First-principles data

formula, space group, system, theory, result
GaP, -, "nearest-neighbor Si_Ga–Cd_Ga pair, charge 0, atom: Cd with 4 P at 2.49 to 2.53 Å, part of the defect", r2SCAN meta-GGA, ground-state q_Bader(Cd) 0.57 e
RuTi, Pm-3m, "Cd migration by the vacancy mechanism, on Ru's site, paired with a vacancy of Ru", r2SCAN meta-GGA, QTAIM charge of Cd in the ground-state configuration -0.63 e; magnetic moment of Cd in the lowest-energy state 0 μ_B; relaxation volume in the lowest-energy state 2.7 Å^3; minimum Cd-Ti distance in the ground state 2.71 Å; minimum Cd-Ru distance in the ground state 3.04 Å